crystal & case & theory & remark & initial-state ΔBE(Zn 1s) vs. the Zn mean in the defect-free film [eV] & change in the atom's initial-state Zn 1s binding energy on introducing the defect [eV] \\
\hline
InGaZnO4 in the amorphous phase & Zn atom (bonded to 4 O; 3.40 Å from the defect) at an O vacancy holding one H (charge +1; as H on metal; the missing O was bonded to 1 In and 2 Zn; nearest metals Zn at 2.0 Å, In at 2.1 Å, Zn at 2.3 Å, Ga at 2.8 Å and Ga at 3.0 Å) & r²SCAN & not checked against measurements; a learned potential made the glass; without the cell's charged background, about 0.2 eV higher per unit of positive charge; with the core hole its sign may differ & 0.18 & 0.07 \\